| compound | symmetry | case | functional | result |
|---|---|---|---|---|
| wurtzite GaN | P63mc | F on N's site next to S on N's site | r²SCAN | binding energy (positive if they attract) (F_N(+2) + S_N(+1) → F_N–S_N(+3)) -0.85 eV; binding energy (positive if they attract) (F_N(0) + S_N(+1) → F_N–S_N(+1)) 0.83 eV |
| monoclinic FMoO | C2/m | - | r2SCAN+U+rVV10 | layer electron affinity 2.60 eV; layer net moment 3 μB per formula unit; layer thickness between outermost nuclei 1.90 Å; layer spacing in the crystal 3.89 Å; shortest contact between layers 2.84 Å |
| triclinic C22H20CuN4O6(110) surface | P-1 | H (out of C2H) termination above 2 H (out of C2H3), C (out of CH2), H (out of OH2), OH (out of OH2), C, C, H, O, 2 H (out of CH2), C2H (out of C2H3), C2H, 2 C (out of C2H) and CN, from the bulk band edges | r2SCAN+rVV10 | ionization potential 5.23 eV |
| sodalite-type Mg4N12P6S | - | Al_Mg center, in the growth that favours it most | r2SCAN with HSE06 band edges | formation energy with Fermi level at valence band top (charge +1) -2.69 eV; formation energy with Fermi level at valence band top (charge 0) 2.77 eV; formation energy with Fermi level at valence band top (charge -1) 7.96 eV; formation energy with Fermi level at valence band top (charge -2) 14.36 eV; formation energy with Fermi level at valence band top (charge -3) 20.48 eV |
| alpha-BLi3O3 | - | V_B center, in the growth that favours it most | r2SCAN with HSE06 band edges | formation energy with Fermi level in mid gap 2.30 eV |
| Sr2BiScO6 | P21/c | Eu on Sr's site | r2SCAN with HSE06 band edges | zero phonon line (hole capture at charge 0) 2.66 eV; relaxation energy (hole capture at charge 0) 0.54 eV; mean phonon energy (hole capture at charge 0) 54 meV; lower bound on the Huang Rhys factor (hole capture at charge 0) 10.1; classical barrier to nonradiative capture (hole capture at charge 0) 2.08 eV; emission peak if radiative (hole capture at charge 0) 2.12 eV |
| ZnC4N2S4O8F12 | P21/c | (001) surface, ending in F (out of NOF) over F, CF, NO (out of NOF), S, OF, S, O, C, O, ZnF4, O, C, O, S, OF, S and NOF, from the bulk band edges | HSE06 | electron affinity 1.32 eV |
| Ti4N5 | I4/m | (110) surface, ending in Ti over N | r²SCAN | work function 2.94 eV |
| C15 GdFe2 | Fd-3m | (111) surface, ending in half a plane of Fe over Gd | r²SCAN | outer atoms move out from slab middle (Fe) -0.29 Å |
| monoclinic CuLaMnSe3(101) surface | P2_1/m | Se termination above Mn | r²SCAN | filled surface states above valence top 0.38 eV; tensile surface stress averaged over directions -0.6 N/m |
| hexagonal Rh3Y7(10-11) surface | P6_3mc | Rh termination above 2 Y and, on the other side, 3 Y termination above Y | r²SCAN | mean surface energy 1.13 J/m²; mean tensile surface stress averaged over directions 1.1 N/m |
| orthorhombic MnSbSn(111) surface | Fmmm | Sn termination above Mn | r²SCAN | surface energy 0.54 J/m² |